Computed values

## HfPdCdZn in Pmmm
PBE results
remark: doubtful: the average over energy may be far from the value at the Fermi level itself, and can even change the other way
DOS within ~0.4 eV of EF: 0.584 states/eV per atom

## CoMn in P-6m2
RPBE results
DOS within ~0.4 eV of EF: 1.344 states/eV per atom